DFT results

| formula | system | functional | remark | initial-state In 1s core-level shift (CLS) from the mean In binding energy in the defect-free film [eV] | initial-state ΔBE(In 1s) vs. the same atom without the defect [eV] |
|---|---|---|---|---|---|
| a-InGaZnO<sub>4</sub> obtained at a quenching rate of 3 K ps⁻¹ | In atom (bonded to 6 O; 3.75 Å from the defect) at interstitial H (charge -1; as H on metal; nearest metals Zn at 1.7 Å, Zn at 1.9 Å, In at 2.2 Å, Ga at 2.7 Å and Ga at 3.1 Å) | DFT-r2SCAN | not checked against measurements; a learned potential made the glass; usually not the lowest form at this charge; includes a lasting rearrangement of the glass; without the cell's charged background, about 0.2 eV higher per unit of positive charge; with the core hole its sign may differ | -0.11 | 0.28 |